First-principles data

| formula | space group | system | experiment | theory | remark | result |
|---|---|---|---|---|---|---|
| LuCo2Ge2 | I4/mmm | +1.5% uniaxial strain along [001] | - | r2SCAN | without LO-TO splitting | maximum zone-center phonon frequency (no LO-TO splitting) 315 1/cm |
| Sb2O3 | P31c | - | Sb2O3 (orthorhombic, Pccn): optical gap = 3.3 eV | HSE06 | - | computed smallest direct gap 3.104 eV |
| Al2CO | R-3m | +3% biaxial strain in the (11-20) plane | - | HSE06 | - | computed smallest direct gap 1.345 eV; ΔE vs. the undeformed cell 22.68 meV/atom; mean in-plane normal stress in the tension-positive convention 11.50 GPa |
| BaSr5Zr6O18 | P-6m2 | - | - | HSE06 | - | ρ 5.260 g/cm³; average nearest-neighbour interatomic distance 2.180 angstrom; cell length a 5.911 angstrom; lattice constant c 14.72 angstrom; average distance from Ba to its 9 nearest neighbors 2.951 angstrom; average distance from Sr to its 9 nearest neighbors 2.877 angstrom |
| tetragonal Sc2TiZnC | P4/mmm | - | - | r2SCAN | - | ρ 4.271 g/cm³; average nearest-neighbour interatomic distance 2.344 angstrom; cell length a 4.470 angstrom; lattice constant c 4.187 angstrom; average Zn-site bond length (12 nearest neighbors) 3.095 angstrom |
| orthorhombic In2Al2AsSb3 | Pmm2 | - | - | HSE06 | - | computed smallest direct gap 0.976 eV; mh* (harmonic average over directions) 0.138 m0 |
| rhombohedral YCd2SbO6 | R3 | - | - | PBEsol | - | second-order elastic constant C13 108.0 GPa; second-order elastic constant C33 184.9 GPa; second-order elastic constant C44 70.39 GPa; Hill-averaged Poisson ratio 0.315; longitudinal sound velocity vl (polycrystalline) 5.987 km/s; vt (polycrystal) 3.109 km/s |
| tetragonal BaScAs | P4/nmm | - | - | r2SCAN+SOC | - | computed band gap 0.00 eV |
| hexagonal Ba4Nb2O9 | P63/m | - | - | r2SCAN | - | lowest optical phonon frequency at Γ (imaginary shown as negative) 40.57 1/cm; average ε∞ 3.756; static refractive index n(0) averaged over directions 1.938; double refraction (ne − no) -0.112 |
| chalcostibite CuSbS2 | Pnma | +3% uniaxial strain along [100] | unstrained CuSbS2 (Pnma): smallest direct gap = 1.6 eV (300 K, optical absorption) | r2SCAN | - | computed smallest direct gap 0.984 eV |
| rhombohedral Ba4CaSe5 | R-3m | - | - | PBEsol | - | second-order elastic constant C13 31.19 GPa; second-order elastic constant C33 65.82 GPa; second-order elastic constant C44 32.98 GPa; Hill-averaged Poisson ratio 0.263; longitudinal sound velocity vl (polycrystalline) 3.857 km/s; vt (polycrystal) 2.188 km/s |
| MgZnS2 | P-4m2 | - | - | r2SCAN | - | cell length a 3.896 angstrom; lattice constant c 5.541 angstrom; ρ 3.037 g/cm³; average nearest-neighbour interatomic distance 2.372 angstrom; shortest Zn–neighbor distance in the first coordination shell 2.352 angstrom; first-shell Zn bond distance (max.) 2.352 angstrom |